DFT results

1. orthorhombic Bi24 O41 V2 in P222, No. 16, cobalt at the bismuth position (Co_Bi): the study of a defect (r²SCAN, against HSE06's band edges) E_form (mid-gap Fermi level, growth conditions favoring the defect) 0.54 eV
2. Mg9Si5 in P63/m, interstitial Ag: the study of a defect (r²SCAN, against HSE06's band edges) E_form (mid-gap Fermi level, growth conditions favoring the defect) 1.12 eV, interstitial formation energy at mid-gap (elemental reference) 1.00 eV
3. anatase titanium(IV) oxide in I41/amd, No. 141, bromine interstitial defect (Br_i): the study of a defect (r²SCAN, against HSE06's band edges) E_form (mid-gap Fermi level, growth conditions favoring the defect) 5.21 eV, interstitial formation energy at mid-gap (elemental reference) 4.13 eV
4. In2Si2O7 in C2/m, interstitial Li: the study of a defect (r²SCAN, against HSE06's band edges, with one trapped carrier's self-interaction removed) E_form (mid-gap Fermi level, growth conditions favoring the defect) -0.16 eV, interstitial formation energy at mid-gap (elemental reference) -2.26 eV
5. triclinic Ga4 O9 Sr3 in P-1, No. 2, chlorine interstitial defect (Cl_i): the study of a defect (r²SCAN, against HSE06's band edges, with one trapped carrier's self-interaction removed) E_form (mid-gap Fermi level, growth conditions favoring the defect) 1.62 eV, interstitial formation energy at mid-gap (elemental reference) -0.22 eV
6. MgSnAsP in I212121, Al on Sn's site: the study of a defect (r²SCAN+rVV10, against HSE06's band edges) E_form (mid-gap Fermi level, growth conditions favoring the defect) 0.66 eV
7. β-InSe in P63/mmc, Ge on Se's site: the study of a defect (r²SCAN+rVV10, against HSE06's band edges) E_form (mid-gap Fermi level, growth conditions favoring the defect) 1.65 eV
8. cubic bismuth silicon oxide in I23, No. 197, copper at the bismuth position (CuBi): the study of a defect (r²SCAN, against HSE06's band edges) E_form (mid-gap Fermi level, growth conditions favoring the defect) 1.41 eV
9. Cu2HgSnTeS3 in Cm, interstitial Co: the study of a defect (r²SCAN, against HSE06's band edges) E_form (mid-gap Fermi level, growth conditions favoring the defect) 1.49 eV, interstitial formation energy at mid-gap (elemental reference) 1.25 eV
10. tetragonal Al2 Si1 Te1 in I-42d, No. 122, bromine interstitial defect (Br_i): the study of a defect (r²SCAN, against HSE06's band edges) E_form (mid-gap Fermi level, growth conditions favoring the defect) 3.00 eV, interstitial formation energy at mid-gap (elemental reference) 1.13 eV
11. wurtzite-stannite Cu2MgSiS4, chlorine interstitial defect (Cl_i): the study of a defect (r²SCAN, against HSE06's band edges) E_form (mid-gap Fermi level, growth conditions favoring the defect) 3.25 eV, interstitial formation energy at mid-gap (elemental reference) 1.26 eV
12. 2H-tungsten(IV) sulfide in P63/mmc, No. 194, nitrogen at the sulfur position (NS): the study of a defect (r²SCAN+rVV10, against HSE06's band edges) E_form (mid-gap Fermi level, growth conditions favoring the defect) 0.86 eV